{"compound": "trigonal ordered WS0.5Se1.5", "space_group": "P3m1", "method": "GFN1-xTB (tight binding)", "volume [Å³ per atom]": 18.3}